First-principles data

- Ni1 Te1 (space group No. 166), uniaxial strain ε = +2% along [1$\bar{1}$00]: rVV10 lowest zone-center optical phonon frequency (negative if imaginary) 71.97 cm-1
- B2 Co3 Ga2 (space group No. 65): r²SCAN lowest zone-center optical phonon frequency (negative if imaginary) 79.62 cm-1
- Se2 Te1 Zn3 (space group No. 156): PET-OMat-S (machine-learned potential) lowest zone-center optical phonon frequency (negative if imaginary) 39.61 cm-1, average lattice thermal conductivity at 300 K 8.962 W/(m·K), phonon thermal conductivity perpendicular to the c-axis at 300 K 9.490 W/(m·K), c-axis κ$_{lat}$ at 300 K 7.906 W/(m·K), κ$_l$,avg (300 K, no isotope scattering) 9.325 W/(m·K)
- F3 Sb1 (space group No. 40), 1 GPa: r2SCAN+D3(BJ) lowest zone-center optical phonon frequency (negative if imaginary) 61.71 cm-1
- BaMgAu2Ga2 (space group P-3m1): MACE-MPA-0 (machine-learned potential) lowest zone-center optical phonon frequency (negative if imaginary) 47.66 cm-1
- Ge1 Sc2 Si3 (space group No. 166): PBEsol lowest zone-center optical phonon frequency (negative if imaginary) 57.77 cm-1
- Ag2 Au3 Cu1 (space group No. 12), uniaxial strain ε = +1.5% along [010]: EAM (force field) lowest zone-center optical phonon frequency (negative if imaginary) 70.74 cm-1
- NaCaCdP (space group F-43m): PBEsol lowest zone-center optical phonon frequency (negative if imaginary) 82.57 cm-1